Computed values

amorphous InGaZnO_x (In/Ga/Zn molar ratio 5/1/6), O atom (bonded to 2 In and 1 Zn; 3.12 Å from the defect) at an O vacancy holding one H (charge -1; as H on metal; the missing O was bonded to 2 In and 1 Ga; nearest metals Ga at 1.6 Å, In at 1.7 Å, In at 2.4 Å, Zn at 3.3 Å and Zn at 3.7 Å); LAK on r2SCAN geometries (remark: such values missed their lab check; a learned potential made the glass; it may ionize in a larger cell; metals trap two of the electrons, and in HSE06 such forms are almost never as stable as charge +1); ¹⁷O quadrupole coupling C_Q (eQV_zz/h): 5.56 MHz
amorphous Ga2O3, O atom (bonded to 3 Ga at 1.82 to 1.96 Å), defect-free, quenched sample 8; LAK on r2SCAN geometries (remark: such values missed their lab check; a learned potential made the glass); ¹⁷O quadrupole coupling C_Q (eQV_zz/h): 4.51 MHz
amorphous In-Ga mixed oxide with a molar In-to-Ga ratio of 1:1, O atom (bonded to 1 In and 2 Ga at 1.88 to 2.16 Å), defect-free, quenched sample 5; LAK on r2SCAN geometries (remark: such values missed their lab check; a learned potential made the glass); ¹⁷O quadrupole coupling C_Q (eQV_zz/h): 5.03 MHz
amorphous In-Zn mixed oxide with a molar In-to-Zn ratio of 1:2, O atom (bonded to 2 In and 1 Zn; to 2 In and 2 Zn without the defect; 2.63 Å from the defect) at an O vacancy holding one H (charge +1; as H on metal; the missing O was bonded to 3 In and 2 Zn; nearest metals Zn at 1.9 Å, In at 2.1 Å, In at 2.5 Å, In at 2.7 Å and Zn at 2.7 Å); HSE06 on r2SCAN geometries (remark: such values missed their lab check; a learned potential made the glass); ¹⁷O quadrupole coupling C_Q (eQV_zz/h): 4.64 MHz